Q: What does r2SCAN+rVV10 give for Cs2ZnZrSe4 (Fddd, #70)?
A: The magnetic moment per atom is 0.00 μB/atom.

Q: What does r²SCAN give for Sc2Ir3Ga9 (Cmcm, #63)?
A: The magnetic moment per atom is 0.00 μB/atom.

Task: estimate the r2SCAN+U result for the (10-12) surface of Mg2Sn3O8 (P63mc) (remark: may be polar).
Answer: surface energy γ 1.35 J/m²

Q: What does r²SCAN give for Pb2Ti3O8 (Cm, #8)?
A: The high-frequency dielectric constant ε∞ (r2SCAN) is 6.36.